Simulation summary

AM05 gives a freestanding sheet of WTe2 (tungsten telluride) (on the lattice of SnTe2) (remark: doubtful: the average over energy may be far from the value at the Fermi level itself, and can even change the other way) an average DOS within approximately ±0.2 eV of the Fermi level of 0.749 states/eV per atom. DFT-PBEsol predicts that Ba2PbSnO6 (space group P4/mmm) (-0.5% uniaxial strain along [110]) (remark: doubtful: the average over energy may be far from the value at the Fermi level itself, and can even change the other way) has an average DOS within approximately ±0.2 eV of the Fermi level of 0.210 states/eV per atom. DFT (LDA) predicts that NiRu (space group R-3m) has an average DOS within approximately ±0.2 eV of the Fermi level of 1.340 states/eV per atom and a mean carrier speed at the Fermi energy of 3.658 10⁵ m/s. DFT-PBEsol gives Ni3Tl2S2 (space group R-3m) (+3% biaxial strain in the (10-10) plane) an average DOS within approximately ±0.2 eV of the Fermi level of 0.660 states/eV per atom, an E(ε) − E(0) of 8.365 meV per atom and an average of the two in-plane principal stresses (tension taken as positive) of 2.561 GPa. DFT-PBEsol gives PdNiGe (space group P6_3/mmc) an average DOS within approximately ±0.2 eV of the Fermi level of 0.562 states/eV per atom. DFT-PBE predicts that FeCo3 (space group P4/mmm) (+2% biaxial strain in the (100) plane, other dimensions held) has an average DOS within approximately ±0.2 eV of the Fermi level of 1.079 states/eV per atom, a mean carrier speed at the Fermi energy of 3.020 10⁵ m/s, a near-E_F spin polarization of -69.36 %, a maximum spin magnetic moment on a single atom of 2.654 μB and an average of the two in-plane principal stresses (tension taken as positive) of 8.475 GPa. rev-vdW-DF2 predicts that AuCu3-type LuGa3 has an average DOS within approximately ±0.2 eV of the Fermi level of 0.376 states/eV per atom, a mean carrier speed at the Fermi energy of 8.022 10⁵ m/s, a Hill-averaged shear modulus G_H of 39.08 GPa, a Young's modulus (Voigt–Reuss–Hill average) of 99.08 GPa, an elastic stiffness c11 of 122.1 GPa and an elastic stiffness c12 of 45.60 GPa. DFT-PBE gives CoPtSi2 (space group P2_1) (-2% biaxial strain in the (001) plane) an average DOS within approximately ±0.2 eV of the Fermi level of 0.392 states/eV per atom, an E(ε) − E(0) of 3.885 meV per atom and an average of the two in-plane principal stresses (tension taken as positive) of -2.491 GPa. DFT (r2SCAN) gives RuCo (space group Cmmm) (remark: doubtful: it relaxed to a cell whose proportions differ from the given one's by over 8%) an average DOS within approximately ±0.2 eV of the Fermi level of 0.895 states/eV per atom, a mean carrier speed at the Fermi energy of 4.855 10⁵ m/s, a near-E_F spin polarization of -34.44 %, a maximum spin magnetic moment on a single atom of 2.183 μB and a relative energy E_rel vs. the CuPt-type polymorph of 35.08 meV per atom. r²SCAN+SOC predicts that Ti2SeS (space group Imm2) (-0.75% biaxial strain in the (100) plane) (remark: doubtful) has an average DOS within approximately ±0.2 eV of the Fermi level of 0.173 states/eV per atom. optB88-vdW predicts that CuS (copper monosulfide) (space group P4_2/mmc) (+1.6% uniaxial strain along [100]) has an average DOS within approximately ±0.2 eV of the Fermi level of 0.407 states/eV per atom, a mean carrier speed at the Fermi energy of 5.959 10⁵ m/s, an E(ε) − E(0) of 1.169 meV per atom and a uniaxial normal stress (compression negative) of 1.289 GPa. WC predicts that TiIrO4 (space group Cmmm) has an average DOS within approximately ±0.2 eV of the Fermi level of 0.367 states/eV per atom. WC predicts that MnPd (space group R-3m) (remark: not the ground state) has an average DOS within approximately ±0.2 eV of the Fermi level of 0.717 states/eV per atom, a mean carrier speed at the Fermi energy of 4.943 10⁵ m/s, a near-E_F spin polarization of -55.86 % and a maximum spin magnetic moment on a single atom of 3.866 μB. Experiment gives MnPd (CuAuI type, P4/mmm) an ordered moment of 4.4 μB (for Mn, 298 K, neutron diffraction). r²SCAN+SOC gives Ni3Ag3Sn2 (space group R3m) (at 20 GPa) an average DOS within approximately ±0.2 eV of the Fermi level of 0.400 states/eV per atom. RPBE predicts that CdSnO2 (space group P4/mmm) has an average DOS within approximately ±0.2 eV of the Fermi level of 0.118 states/eV per atom. DFT-PBEsol predicts that FeB-type TiSi (space group Pnma) (+3% biaxial strain in the (001) plane, other dimensions held) has an average DOS within approximately ±0.2 eV of the Fermi level of 0.319 states/eV per atom, an E(ε) − E(0) of 28.38 meV per atom and an average of the two in-plane principal stresses (tension taken as positive) of 9.731 GPa. DFT-PBEsol predicts that Si3C (space group P-4m2) (+3.6% biaxial strain in the (001) plane) has an average DOS within approximately ±0.2 eV of the Fermi level of 0.087 states/eV per atom, an E(ε) − E(0) of 24.97 meV per atom and an average of the two in-plane principal stresses (tension taken as positive) of 7.420 GPa. r²SCAN+rVV10 predicts that ThCoPb (space group P-62m) has an average DOS within approximately ±0.2 eV of the Fermi level of 0.305 states/eV per atom. LDA (VWN) gives WMoN2 (space group Pmm2) (-3% biaxial strain in the (100) plane, other dimensions held) an average DOS within approximately ±0.2 eV of the Fermi level of 0.491 states/eV per atom. DFT (r2SCAN) gives Pb4C3Ge (space group P-4m2) an average DOS within approximately ±0.2 eV of the Fermi level of 0.186 states/eV per atom. WC predicts that PrSbTe (space group P4/nmm) (remark: doubtful) has an average DOS within approximately ±0.2 eV of the Fermi level of 4.420 states/eV per atom. DFT-PBE predicts that AgSb2Au (space group Cmmm) has an average DOS within approximately ±0.2 eV of the Fermi level of 0.399 states/eV per atom and a mean carrier speed at the Fermi energy of 11.62 10⁵ m/s. DFT (LDA) gives MoReS3Se (space group Pm) an average DOS within approximately ±0.2 eV of the Fermi level of 0.514 states/eV per atom. DFT (r2SCAN) gives NaZn3Al (space group P6/mmm) (on the lattice of NaPt3Al) (remark: doubtful) an average DOS within approximately ±0.2 eV of the Fermi level of 0.294 states/eV per atom.